[r²SCAN ΔSCF on r²SCAN+rVV10 geometries] clean C54-TiSi2(001), Cl atom (bonded to Ti of the surface; one of 2 alike) of reacted SOCl2 (split into S (on Si and Ti), O (on Si and Ti) and 2 × Cl (on Ti)), coverage 0.64 × 10¹⁴ cm⁻² (remark: not checked against measurements; the thin slab distorts; the surface is metastable, as it has a lower form; other products may be lower): Cl 2p3/2 binding energy shift relative to Cl bonded to S in gas-phase SOCl2 (work function of the adsorbate-free surface added) = -4.72 eV, Cl 2p3/2 BE shift, initial-state part (adsorbate-free surface WF added, reference: Cl bonded to S in gas-phase SOCl2) = -2.26 eV, electronic relaxation part of the work-function-corrected chlorine 2p3/2 XPS shift vs. Cl attached to S in SOCl2 vapour (Φ of the adsorbate-free surface added) = -2.46 eV
[PBEsol ΔSCF on r²SCAN+rVV10 geometries] beta-Si3N4 (10-10) (clean surface), Cl atom (bonded to Si of the surface; one of 2 alike) of reacted SiCl4 (split into Cl2Si (on N) and 2 × Cl (on Si)), coverage 0.76 × 10¹⁴ cm⁻² (remark: not checked against measurements; other products may be lower): Cl 2p3/2 binding energy shift relative to Cl bonded to Si in gas-phase SiCl4 = -1.44 eV
[r²SCAN ΔSCF on r²SCAN+rVV10 geometries] pristine (0001) facet of α-phase Al2O3, Cl atom (in Cl3Si; bonded to Si) of the adsorbed product of the step SiCl3* → SiCl2* + Cl* (earlier: Si2Cl6 dissociates at its bond to SiCl3; SiCl3 = trichlorosilyl), coverage 0.73 × 10¹⁴ cm⁻² (remark: not checked against measurements; the product may have lower forms): Cl 2p3/2 binding energy shift relative to Cl bonded to Si in gas-phase Si2Cl6 = -2.36 eV, initial-state contribution to the chlorine 2p3/2 chemical shift from chlorine bonded to silicon in Si2Cl6 vapour = -1.38 eV, final-state relaxation contribution to the Cl 2p3/2 chemical shift from chlorine bonded to silicon in the free Si2Cl6 molecule = -0.98 eV
[PBEsol ΔSCF on r²SCAN+rVV10 geometries] O-covered W(110) (0.50 ML, threefold sites, 2×1), Cl atom (bonded to 3 W of the surface) of reacted SiMe3Cl (split into C3H9Si (on O) and Cl (on W)), coverage 0.88 × 10¹⁴ cm⁻² (remark: not checked against measurements; other products may be lower): core-level Cl 2p3/2 binding-energy shift (relative to Cl bonded to Si in gaseous SiMe3Cl, after adding the adsorbate-free surface's work function) = -0.89 eV
[PBEsol ΔSCF on r²SCAN+rVV10 geometries] α-quartz SiO2(10-10) with 7.6 vicinal silanols per nm², Cl atom (bonded to Hf; 2.3 Å above the adsorbate-free surface's top heavy atom; one of 3 alike) of intact adsorbed HfCl4, coverage 0.76 × 10¹⁴ cm⁻² (remark: not checked against measurements): Cl 2p3/2 binding energy shift relative to Cl bonded to Hf in gas-phase HfCl4 = -1.19 eV
[RPBE ΔSCF on r²SCAN+rVV10 geometries] bare Pd(111), Cl atom (bonded to 3 Pd of the surface) of the adsorbed product of the step MoCl5 → MoCl4* + Cl*, coverage 0.95 per nm² (remark: not checked against measurements; may be in another magnetic state; the product may have lower forms): Cl 2p3/2 binding energy shift relative to Cl bonded to H in gas-phase HCl (work function of the adsorbate-free surface added) = -4.27 eV
[RPBE ΔSCF on r²SCAN+rVV10 geometries] adsorbate-free Rh (111) facet, Cl atom (bonded to W) of intact adsorbed WCl5, coverage 1.01 × 10¹⁴ cm⁻² (remark: not checked against measurements; includes a rearrangement of the slab; may be in another magnetic state; at best metastable, as a reacted form is lower; a charge-transfer final state, so the main line may lie higher): Cl 2p3/2 binding energy shift relative to Cl bonded to H in gas-phase HCl (work function of the adsorbate-free surface added) = -4.72 eV
[r²SCAN ΔSCF on r²SCAN+rVV10 geometries] bare NiSi(010), in the setting Pnma, whose b is the shortest axis, Cl atom (in Cl3Ta; bonded to Ta, and to Ni of the surface; one of 2 alike) of reacted TaCl5 (split into Cl3Ta (on Ni and Si) and 2 × Cl (on Si)), coverage 0.89 per nm² (remark: not checked against measurements; the thin slab distorts; the surface is metastable, as it has a lower form; other products may be lower): ΔEB(Cl 2p3/2) + Φ(adsorbate-free surface), relative to the average over 5 Cl bonded to Ta in gaseous TaCl5 = -2.00 eV, initial-state part of the Cl 2p3/2 shift (relative to Cl bonded to Ta in gaseous TaCl5, a mean over 5 such atoms, after adding the adsorbate-free surface's work function) = 0.18 eV, final-state (screening) part of the Cl 2p3/2 shift (relative to Cl bonded to Ta in gaseous TaCl5, a mean over 5 such atoms, after adding the adsorbate-free surface's work function) = -2.18 eV
[PBEsol ΔSCF on r²SCAN+rVV10 geometries] bare Cu(100), Cl atom (in Cl5Si2; bonded to Si, and to Cu of the surface; Cl-Si 2.09 Å, Cl-surface Cu 2.60 Å) of reacted Si2Cl6 (split into Cl5Si2 (on Cu) and Cl (on Cu)), coverage 0.99 per nm² (remark: not checked against measurements; other products may be lower): Cl 2p3/2 binding energy shift relative to Cl bonded to Si in gas-phase Si2Cl6 (work function of the adsorbate-free surface added) = -1.93 eV
[HSE06 ΔSCF on r²SCAN+rVV10 geometries] bare bixbyite In2O3(111), Cl atom (bonded to 2 In of the surface) of reacted SiHCl3 (split into Cl2HSi (on O) and Cl (on In)), coverage 0.56 per nm² (remark: not checked against measurements; other products may be lower): Cl 2p3/2 binding energy shift relative to Cl bonded to Si in gas-phase SiHCl3 = -3.26 eV
[HSE06 ΔSCF on r²SCAN+rVV10 geometries] hydroxylated monoclinic HfO2(-111), with 2.3 terminal OH and 2.3 bridging OH per nm², Cl atom (bonded to Ge; accepting an H bond from O; one of 3 alike) of intact adsorbed GeCl4, coverage 0.76 per nm² (remark: not checked against measurements; at best metastable, as a reacted form is lower): Cl 2p3/2 binding energy shift relative to Cl bonded to Ge in gas-phase GeCl4 = -2.98 eV
[HSE06 ΔSCF on r²SCAN+rVV10 geometries] hydroxylated m-ZrO2(-111) at a bridging OH coverage of 4.5 nm⁻², Cl atom (bonded to Si, and to Zr of the surface; accepting an H bond from O) of intact adsorbed Si2Cl6, coverage 0.75 × 10¹⁴ cm⁻² (remark: not checked against measurements; partly dissociated, with a bond stretched by over 18%; a bond of the surface opens): Cl 2p3/2 binding energy shift relative to Cl bonded to Si in gas-phase Si2Cl6 = -2.92 eV
[r²SCAN ΔSCF on r²SCAN+rVV10 geometries] hydroxylated β-Ga2O3(010) (5.8 terminal OH/nm², 5.8 bridging OH/nm²), Cl atom (in Cl3Zr; bonded to Zr; one of 2 alike) of the adsorbed product of the step O-H* + ZrCl4 → O-ZrCl3* + HCl, coverage 0.73 × 10¹⁴ cm⁻² (remark: not checked against measurements; the product may have lower forms): Cl 2p3/2 binding energy shift relative to Cl bonded to Zr in gas-phase ZrCl4 = -2.72 eV, initial-state contribution to the chlorine 2p3/2 chemical shift from chlorine bonded to zirconium in ZrCl4 vapour = -1.71 eV, final-state relaxation contribution to the Cl 2p3/2 chemical shift from chlorine bonded to zirconium in the free ZrCl4 molecule = -1.01 eV
[PBEsol ΔSCF on r²SCAN+rVV10 geometries] adsorbate-free Ru (0001) facet, Cl atom (bonded to Al, and to Ru of the surface; one of 2 alike) of intact adsorbed AlMeCl2, coverage 0.99 × 10¹⁴ cm⁻² (remark: not checked against measurements; at best metastable, as a reacted form is lower): core-level Cl 2p3/2 binding-energy shift (relative to Cl bonded to Al in gaseous AlMeCl2, after adding the adsorbate-free surface's work function) = -2.07 eV
[PBEsol ΔSCF on r²SCAN+rVV10 geometries] hydroxylated wurtzite ZnO(10-10), with 3.0 terminal OH, 3.0 bridging OH and 3.0 H2O per nm² of surface, Cl atom (in Cl3Ti; bonded to Ti; one of 3 alike) of the adsorbed product of the step O-H* + TiCl4 → O-TiCl3* + HCl, coverage 0.75 × 10¹⁴ cm⁻² (remark: not checked against measurements; the product may have lower forms): Cl 2p3/2 binding energy shift relative to Cl bonded to Ti in gas-phase TiCl4 = -3.54 eV
[r²SCAN ΔSCF on r²SCAN+rVV10 geometries] Y2O3(111) (bixbyite, hydroxylated, bridging OH: 3.1 nm⁻²), Cl atom (in Cl3Hf; bonded to Hf; accepting an H bond from O) of reacted HfCl4 (split into Cl3Hf (on O and Y) and Cl (on Y)), coverage 0.52 × 10¹⁴ cm⁻² (remark: not checked against measurements; other products may be lower): Cl 2p3/2 binding energy shift relative to Cl bonded to Hf in gas-phase HfCl4 = -3.92 eV, initial-state contribution to the chlorine 2p3/2 chemical shift from chlorine bonded to hafnium in HfCl4 vapour = -2.91 eV, final-state relaxation contribution to the Cl 2p3/2 chemical shift from chlorine bonded to hafnium in the free HfCl4 molecule = -1.01 eV
[PBEsol ΔSCF on r²SCAN+rVV10 geometries] AlN(0001) with 75% F coverage relative to the top-layer Al sites, Cl atom (bonded to Ti, and to Al of the surface; one of 2 alike) of intact adsorbed TiCl4, coverage 1.00 × 10¹⁴ cm⁻² (remark: not checked against measurements; the slab has an unscreened polarization field; a bond of the surface opens): Cl 2p3/2 binding energy shift relative to Cl bonded to Ti in gas-phase TiCl4 = -0.53 eV
[r²SCAN ΔSCF on r²SCAN+rVV10 geometries] (10-10) surface of GaN with one NH2 group bound to each outermost gallium atom and one hydrogen atom to each outermost nitrogen atom, Cl atom (no bond to the surface; accepting 5 H bonds from N) of reacted HCl (split into Cl (with no bond to the surface) and H (on N)), coverage 1.01 × 10¹⁴ cm⁻² (remark: not checked against measurements; other products may be lower): Cl 2p3/2 binding energy shift relative to Cl bonded to H in gas-phase HCl = -6.03 eV, initial-state contribution to the chlorine 2p3/2 chemical shift from chlorine bonded to hydrogen in HCl vapour = -3.36 eV, final-state relaxation contribution to the Cl 2p3/2 chemical shift from chlorine bonded to hydrogen in the free HCl molecule = -2.67 eV
[HSE06 ΔSCF on r²SCAN+rVV10 geometries] hydroxylated hexagonal La2O3(0001) (10.0 OH/nm²), Cl atom (bonded to Mo; accepting an H bond from O) of intact adsorbed MoO2Cl2, coverage 0.83 × 10¹⁴ cm⁻² (remark: not checked against measurements; one of several forms of this termination; the surface is metastable, as it has a lower form; partly dissociated, with a bond stretched by over 18%; a bond of the surface opens; a little less sure, as it converged slowly): Cl 2p3/2 binding energy shift relative to Cl bonded to Mo in gas-phase MoO2Cl2 = -4.41 eV
[PBEsol ΔSCF on r²SCAN+rVV10 geometries] clean hexagonal 4H-SiC(11-20), Cl atom (in BCl2; bonded to B) of reacted BCl3 (split into BCl2 (on C and Si) and Cl (on Si)), coverage 0.93 × 10¹⁴ cm⁻² (remark: not checked against measurements; other products may be lower; less sure, as electrons probably drifted into a level that the hole pulls down): Cl 2p3/2 binding energy shift relative to Cl bonded to B in gas-phase BCl3 = -1.28 eV
[r²SCAN ΔSCF on r²SCAN+rVV10 geometries] bare (100) face of TiN, Cl atom (bonded to Sn, and to Ti of the surface; one of 4 alike) of intact adsorbed SnCl4, coverage 0.86 × 10¹⁴ cm⁻² (remark: not checked against measurements): Cl 2p3/2 binding energy shift relative to Cl bonded to Sn in gas-phase SnCl4 (work function of the adsorbate-free surface added) = -4.62 eV, Cl 2p3/2 BE shift, initial-state part (adsorbate-free surface WF added, reference: Cl bonded to Sn in gas-phase SnCl4) = -2.54 eV, electronic relaxation part of the work-function-corrected chlorine 2p3/2 XPS shift vs. Cl attached to Sn in SnCl4 vapour (Φ of the adsorbate-free surface added) = -2.08 eV
[r²SCAN ΔSCF on r²SCAN+rVV10 geometries] bare rutile TiO2(110), Cl atom (in Cl3Si; bonded to Si; Cl-Si 2.01 Å; one of 2 alike) of the adsorbed product of the step Si2Cl6 → SiCl3* + SiCl3* (SiCl3 = trichlorosilyl), coverage 0.87 per nm² (remark: not checked against measurements; the product may have lower forms): Cl 2p3/2 binding energy shift relative to Cl bonded to Si in gas-phase Si2Cl6 = -1.04 eV, initial-state contribution to the chlorine 2p3/2 chemical shift from chlorine bonded to silicon in Si2Cl6 vapour = -0.06 eV, final-state relaxation contribution to the Cl 2p3/2 chemical shift from chlorine bonded to silicon in the free Si2Cl6 molecule = -0.98 eV
[PBEsol ΔSCF on r²SCAN+rVV10 geometries] H-covered Si(100)-p(2×1) with all dimers doubly occupied (one H per dimer Si), Cl atom (bonded to Mo, and to Si of the surface) of intact adsorbed MoOCl4, coverage 0.85 × 10¹⁴ cm⁻² (remark: not checked against measurements; partly dissociated, with a bond stretched by over 18%; at best metastable, as a reacted form is lower; a bond of the surface opens): Cl 2p3/2 binding energy shift relative to Cl bonded to Mo in gas-phase MoOCl4 = -1.64 eV
[r²SCAN ΔSCF on r²SCAN+rVV10 geometries] (2×2)-O_fcc/Ir(111) at θ_O = 0.25, Cl atom (bonded to Si) of intact adsorbed SiCl2, coverage 0.98 × 10¹⁴ cm⁻² (remark: not checked against measurements; a bond of the surface opens): Cl 2p3/2 binding energy shift relative to Cl bonded to Si in gas-phase SiCl2 (work function of the adsorbate-free surface added) = -1.65 eV, Cl 2p3/2 BE shift, initial-state part (adsorbate-free surface WF added, reference: Cl bonded to Si in gas-phase SiCl2) = 0.21 eV, electronic relaxation part of the work-function-corrected chlorine 2p3/2 XPS shift vs. Cl attached to Si in SiCl2 vapour (Φ of the adsorbate-free surface added) = -1.86 eV